Formula & System & Functional & Remark & Conduction band minimum below the vacuum level [eV] \\
\hline
MoTe2 (molybdenum ditelluride) & freestanding sheet, 180°-twisted bilayer, Te-on-Te stacking & HSE06@PBE & doubtful: the step to a band edge, which was taken from another method's bands, may not hold here & 3.48 \\
SnS2 & sheet, two layers, turned 180°, S over S & MS2 & - & 5.17 \\